First-principles data

With GGA-PBE, we obtain for the (001) surface of rock-salt InP (Fm-3m) (8.3 Å film) a work function of 4.77 eV. Experimentally, InP (zincblende, F-43m) has a work function of 4.65 eV.
Calculations on a (001) slab of B4Co2Mo (about 12 Å thick, with iron in place of the outermost cobalt) with DFT-LDA yield a work function of 5.12 eV.
With revPBE, we obtain for the (10-11) surface of AlCu4 (R-3m) (9.2 Å slab) a work function of 3.93 eV.
With GGA-PBEsol, we obtain for the (11-20) surface of CHfMo (P3m1) (7.8 Å slab) a work function of 3.48 eV.
With GGA-PBEsol, we obtain for the (010) surface of TiNbSi4 (Amm2) (5.3 Å film) a work function of 4.61 eV.
Calculations on the (001) surface of Ge4Pt (P4/nbm) (9.7 Å slab) with GGA-PBEsol yield a work function of 4.63 eV.
Calculations on a (100) film of GeTe (about 12 Å thick, with Cd for the outermost Ge) with GGA-PBEsol yield a work function of 4.60 eV.
Calculations on the (100) surface of ordered TiSi0.5Ge0.5 (C2/m) (4.4 Å slab) with GGA-PBE yield a work function of 3.63 eV.
Calculations on the (010) surface of Cu2Al3 (C2/m) (17.5 Å film) with GGA-PBEsol yield a work function of 4.13 eV.
With DFT-LDA, we obtain for a (11-20) slab of BaSi2 (barium disilicide) (about 10 Å thick, with strontium in place of the outermost barium) a work function of 3.74 eV.
With GGA-PBEsol, we obtain for the (010) surface of PtNiGeSi (Pmc21) (5.9 Å film) a work function of 4.79 eV.
Calculations on the (100) surface of C6Nb3TaV2 (C2/m) (4.6 Å slab) with r2SCAN meta-GGA yield a work function of 4.20 eV.